DFT results

compound & theory & shortest C-Rh distance (adsorbate C, surface Rh) [Å] & r(C–H) within the adsorbate [Å] & d(C–C) in the adsorbate [Å] & r(C–F) within the adsorbate [Å] \\
\hline
adsorbed CH2CF2 on Rh(100) & rev-vdW-DF2 & 2.06 & 1.10 & 1.48 & 1.38 \\